| formula | symmetry | case | method | remark | E$_{rel}$ (reference: P3m1 ordering, 8% unlike pairs) [meV per atom] |
|---|---|---|---|---|---|
| Nb$_{2}$SSe$_{2}$Te | P3m1 | ordered, space group P3m1, 19% unlike pairs | MACE-MPA-0 (machine-learned potential) | doubtful: it includes the strain energy of another functional's geometry | -0.534 |
| Mo$_{2}$SSe$_{2}$Te | P3m1 | ordered, space group P3m1, 23% unlike pairs | r2SCAN+rVV10 | doubtful: it includes the strain energy of another functional's geometry | -2.267 |